Calculations on the (11$\bar{2}$0) surface of wurtzite indium antimonide (space group P6$_3$mc) (9.2 Å thick) with DFT (LDA) yield a VBM depth below vacuum of 4.86 eV. Experiment gives InSb (F-43m) an ionisation energy of 4.8 eV (photoemission threshold).

Calculations on the (0001) surface of α-Ga2O3 (space group R-3c) (4.5 Å film) with rSCAN yield a VBM depth below vacuum of 6.56 eV.

Calculations on a slab model of the (010) surface of InScYN$_3$ (thickness ≈ 7 Å, indices referred to the ordered cell, Bi substituted for the outermost Y) with vdW-DF-C09 yield a VBM depth below vacuum of 3.68 eV.

With DFT-r2SCAN, we obtain for a neutral lead monovacancy ($\mathrm{V_{Pb}}$) in a sheet of PbGeS$_3$ (simulation box of 20 atoms) (remark: doubtful) a VBM depth below vacuum of 6.52 eV.

With RPBE, we obtain for the (100) surface of YSc2InN4 (space group I-4m2) (9.3 Å film) a VBM depth below vacuum of 3.29 eV.

With DFT-r2SCAN, we obtain for a (110) film of ZnCdO2 (about 9 Å thick ({100} on the underlying cubic axes), with Ca for the outermost Cd) a VBM depth below vacuum of 3.99 eV.

With DFT-PBE, we obtain for the (100) surface of güggenite (Cu$_2$MgO$_3$) (8.1 Å thick) a VBM depth below vacuum of 4.57 eV.

With DFT-PBE, we obtain for the (110) surface of chalcopyrite silver gallium sulfide (space group I$\bar{4}$2d) (4.0 Å thick) a VBM depth below vacuum of 6.26 eV.